Formula & Space group & Case & Theory & Change of the cell's net moment with one He atom added [μB] \\
\hline
6H-perovskite Ba$_{3}$InRu$_{2}$O$_{9}$ & - & He in an interstitial position & r2SCAN & 0.00 \\
Y$_{3}$IrC & #62 & He in an interstitial position & r2SCAN & 0.00 \\
LaIr2Ge2 & P4/nmm & interstitial He & r2SCAN & 0.00 \\
ramsdellite titanium dioxide & #62 & He in an interstitial position & revTPSS & 0.00 \\
Sc$_{6}$Zr$_{2}$WC$_{8}$ & #162 & He in an interstitial position & r2SCAN & 0.00 \\
Y$_{2}$Zr$_{5}$N$_{8}$ & #12 & He in an interstitial position & r2SCAN & 0.00 \\
Lu2IrAl3 & P63/mmc & interstitial He & r2SCAN & 0.00 \\
Ti$_{9}$Si$_{2}$C$_{6}$ & #162 & He in an interstitial position & r2SCAN & 0.00 \\
ZrVIr & #38 & He in an interstitial position & r2SCAN & 0.00 \\
HfNb$_{3}$O$_{6}$ & #148 & He in an interstitial position & r2SCAN & 0.00 \\
Rh$_{2}$CuGa$_{4}$ & #160 & He in an interstitial position & r2SCAN & 0.00 \\
Y$_{3}$ZrPt$_{12}$ & #123 & He in an interstitial position & r2SCAN & 0.00 \\